Computed values

Crystal	Symmetry	System	Method	Calculated band gap [eV]
Cr-Mn-Ni compound CrMn2Ni	P4/mmm, No. 123	-	LAK	0.00
barium aluminum telluride BaAl2Te4	I422, No. 97	-	HSE	2.30
Nb-Mo compound Nb5Mo3	Cmmm, No. 65	in the unit cell of V5Mo3	GGA-PBEsol	0.00
HfRh2Zn	Pmmm	-	r²SCAN	0.00